formula & case & method & remark & result \\
\hline
reaction AlCl3* → AlCl2* + Cl* on Al-terminated θ-CuAl2(001) precovered with 2.2 hfac per nm² & 1.83 nm² cell, hfac: hexafluoroacetylacetonate & RPBE//rev-vdW-DF2 & the layer rearranges into a lower form than its reference; the surface itself rearranges; counts from the reactant's rearranged layer; the search may have missed a lower arrangement of the layer; the reactant is unbound in this method, so this means little & ETS − EIS, with the adsorbed reactant as initial state 0.53 eV \\
amorphous oxide with a metal composition of In:Ga:Zn = 2:1:3 & O atom (bonded to 2 In and 2 Zn at 1.97 to 2.22 Å), pristine, quenched model 4 & r²SCAN with semicore states & such values missed their lab check; a learned potential made the glass & C_Q(¹⁷O) -2.13 MHz \\
single Y atom on freestanding 1T-PtSe₂ monolayer with two Se vacancies at nearest sites on opposite faces & - & HSE06+rVV10 on r²SCAN+rVV10 geometries & not checked against measurements; a trap on the path costs more to leave; leaving the opening costs more & through-plane migration barrier across the sheet from the landing site 0.47 eV \\
aqueous etch step in which OH⁻ breaks the Si-O bond of the Ti-silicate cluster SiF₃-OTi(OH)₃ & with 3 extra explicit water molecules and 1 M etchant, via an associative route & ωB97M-V/C-PCM//B3LYP-D4 & this method missed its lab check; the metal has fewer neighbors than in many solids, so may react far more easily than its film; the metal may hold too few waters; forms with a further bridge, which can be much lower, were left out & Gibbs free energy of activation ΔG‡ at 25 °C for the greatest climb from the reactants or any previously reached minimum 55.3 kJ/mol; log10 of the Eyring rate constant per bond (s⁻¹) at 25 °C and 1 M etchant 3.1 \\